LDA run on hexagonal VW2MoSe8 (vanadium tungsten molybdenum selenide) (space group P-6m2) finished: magnetic moment per atom = 0.04 μ_B/atom
PBE run on orthorhombic Sc2GeSi (space group Amm2), (001) in-plane biaxial strain of -0.5% finished: density of states within about 0.2 eV of the Fermi energy = 0.498 states/eV per atom, Fermi-surface average of v_F = 4.443 10⁵ m/s, strain energy E_s = 0.707 meV atom⁻¹, mean in-plane normal stress in the tension-positive convention = -1.242 GPa
PBE run on Zn5Sn (space group R32) finished: volume per atom = 18.7 Å³/atom
PBEsol+D3(BJ) run on trigonal InGa2As2Bi (space group P3m1) finished: density of states within about 0.2 eV of the Fermi energy = 0.172 states/eV per atom
r2SCAN run on rhombohedral Zr4NbN5 (zirconium niobium nitride) (space group R-3m) finished: ΔH_f = -1.83 eV/atom
r2SCAN run on orthorhombic zirconium diarsenide (space group Pnma), under +6.75% shear between [100] and [010] finished: computed band gap = 0.00 eV
GFN1-xTB (tight binding) run on tetragonal SnSi5 (tin silicide) (space group I-4m2), constrained to the GeSi5 lattice finished: bulk modulus B_0 = 104 GPa
WC run on orthorhombic Cu2MnSn intermetallic (space group Cmcm) finished: density of states within about 0.2 eV of the Fermi energy = 0.515 states/eV per atom, degree of spin polarisation around E_F = -25.89 %, largest atomic spin magnetic moment = 3.433 μB [observed: Cu2MnSn (Heusler, Fm-3m): ordered moment 4.1 μB (for Mn)]